## reaction Sc(CH3CH(CH2)CH3)Cl2* → Sc(CH3C(CH2)CH3)Cl2* + H* on Al/Sc-terminated Al3Sc(111)
RPBE//rev-vdW-DF2 results
remark: this method puts whole depositions too far uphill
reaction energy at infinite separation of the adsorbed species: -0.10 eV

## reaction SiBr* → Br* + Si* on Si-terminated HfSi(210) (axes b < c < a)
harmonic transition-state theory on RPBE//rev-vdW-DF2 results
log10 of the rate constant of the forward reaction in s⁻¹ at 200 °C: 11.2
log10 of the rate constant of the forward reaction in s⁻¹ at 300 °C: 11.4
log10 of the rate constant of the forward reaction in s⁻¹ at 400 °C: 11.6
log10 of the reverse reaction rate per site in s⁻¹ at unit coverages and 300 °C: 6.8

## AlN(101̄0) passivated with one NH₂ group on every outermost Al and one H atom on every outermost N, band of the bend of NH bonded to three Al (the lower in wavenumber of 2 such; one mode per cell) at the reacting site after the step N-H* + MoO2Cl2 → N-MoO2Cl* + HCl, 0.9 nm² supercell
rev-vdW-DF2 results
remark: not checked against measurements; the product may have lower forms
out-of-plane IR intensity per cell: 20 km/mol

## Mo₂N (space group I4₁/amd), point defect Siᵢ
DFT (r2SCAN) results
net Bader charge of silicon: -0.12 e
local magnetic moment on Si: 0.0 Bohr magnetons
Ω_rel: 17.5 Å³
minimum Si-Mo distance: 2.26 Å
minimum Si-N distance: 2.86 Å